1. atomic H adsorbed on bare Ir(111), coverage 0.98 per nm²: rev-vdW-DF2 shortest bond from adsorbate H to surface Ir 1.60 Å